Computed values

We ran r2SCAN+rVV10 on Rb2CdCl2F2 (space group I4/mmm, No. 139) and found that its E_hull is 0.0 meV per atom, its E_coh per atom is 3.48 eV/atom and its ρ is 4.03 g/cm3.